Calculated properties

According to r²SCAN, Zr2TcSi2 (P4/mbm) (remark: the magnetic order is undecided) has a largest atomic moment of 0.22 μB, a magnetisation of 0.03 T, a size of the spin polarisation at Fermi level of 35 % and a lead of parallel spins over the best other order of 1 meV per magnetic atom.
According to r²SCAN, the (11̄0) face of zirconium tin oxide (Zr₃SnO₈) (P1, #1) (on: cation) (remark: with the NH3 split) has an adsorption energy of NH3 on a metal or metalloid ion of -1.73 eV.